Calculated properties

The (001) surface of Ti5NbAl6 [Immm] (11.9 Å film) was studied in PET-OMat-S (machine-learned potential), where its surface energy equals 1.57 J/m². the Ta<sub>2</sub>Se<sub>3</sub> (010) surface [P2<sub>1</sub>/m] (thickness t = 8.4 Å) was studied in r2SCAN, where its surface energy equals 0.89 J/m². the HgPbBaO<sub>2</sub>Br<sub>2</sub> (010) surface [Cm] (thickness t = 10.3 Å) was studied in r2SCAN+rVV10, where its surface energy equals 0.50 J/m². Within PBEsol, the Y<sub>2</sub>Sb (101) surface [P4/nmm] (thickness t = 11.7 Å) is found to have a surface energy of 1.37 J/m². the strontium tungstate (010) surface [Cmc2<sub>1</sub>] (thickness t = 14.5 Å) was studied in r2SCAN, where its surface energy equals 0.39 J/m². the MoV<sub>10</sub> (100) surface [C2/m] (thickness t = 10.6 Å) was studied in HSE06 (remark: doubtful: it includes the strain energy of another functional's geometry), where its surface energy equals 2.81 J/m². Within r2SCAN, the (110) surface of Ta2WCu [P4/mmm] (11.5 Å film) is found to have a surface energy of 2.63 J/m². the YLaAsSb (11-20) surface [R3m] (thickness t = 4.3 Å) was studied in AM05 (remark: doubtful: it includes the strain energy of another functional's geometry), where its surface energy equals 0.93 J/m². The (101) surface of AgZn4 [I4/mmm] (8.2 Å film) was studied in vdW-DF (remark: doubtful: it includes the strain energy of another functional's geometry), where its surface energy equals 0.95 J/m². Within r2SCAN, the (110) surface of Li2CaGe [Fm-3m] (9.3 Å film) is found to have a surface energy of 0.75 J/m². the PbCuY (10-10) surface [P6<sub>3</sub>mc] (thickness t = 7.9 Å) was studied in r2SCAN, where its surface energy equals 1.39 J/m². the CuYSTe (010) surface [P2<sub>1</sub>/c] (thickness t = 7.4 Å) was studied in HISS+SOC (remark: doubtful: it includes the strain energy of another functional's geometry), where its surface energy equals 0.82 J/m².